Calculated properties

According to HSEsol, orthorhombic Cu2CdTiSe4 [#31] has an ε(0) of 12.

According to r2SCAN meta-GGA, trigonal ordered AgGa0.5Al1.5 [#164] has a total magnetic moment per atom of 0.0 Bohr magnetons per atom.

According to Boltzmann equation in PET-MAD, on a structure that the potential relaxed and DFT didn't, orthorhombic AgGaTeS [#33] (temperature: 300) has a mean lattice thermal conductivity κ_L at room temperature (BTE, machine learning potential) of 0.86 W m⁻¹ K⁻¹, a κ_L along the highest-κ_L direction (BTE, MLIP, 300 K) of 1.02 W m⁻¹ K⁻¹, a lowest directional lattice thermal conductivity at room temperature from the Boltzmann transport equation with a machine-learning interatomic potential of 0.72 W m⁻¹ K⁻¹, a κ_ph anisotropy ratio (max/min, 300 K, MLFF + BTE) of 1.41, an average isotopically pure lattice thermal conductivity at room temperature (BTE, machine-learning potential) of 0.87 W m⁻¹ K⁻¹ and a mean relative phonon linewidth at room temperature (BTE, machine-learning potential) of 4.28 %.

At the r²SCAN+rVV10 level, monoclinic CuC2H6SeCl(101) [#14] shows a surface formation energy of 0.3 J m-2.

At the r2SCAN meta-GGA level, trigonal ScTiBe2Ge2 [#164] shows a mean atomic volume of 14 Å3/atom.

According to r2SCAN meta-GGA, monoclinic vanadium dioxyfluoride(100) [#9] (remark: may be polar) has a surface formation energy of 0.4 J m-2.

According to r2SCAN meta-GGA, monoclinic Sn23O44 [#10] has a ΔH_f of -1.8 eV atom⁻¹.

According to r²SCAN+rVV10, Ba4HfAs4 [P-43n] has a total magnetic moment per atom of 0.0 Bohr magnetons per atom.